Compound, System, Theory, Remark, Energy of the segregated solute minus that of the solute at an interstitial site in bulk CoSi [eV]
interstitial N at the coincidence interface of B20 CoSi(001) with two sheets of graphene, "most stable interstitial site, one solute atom per 0.77 nm², matched at 4:15 surface cells, rotated by 15°, graphene strained by 0.8% and -3%", r²SCAN+rVV10, "not checked against measurements; an idealized interface, with no sites tried inside the graphene; r2SCAN probably overstates its magnetism; may not be fully relaxed; the host has moments that may be an artifact; the interface was relaxed in a higher electronic state", -3.04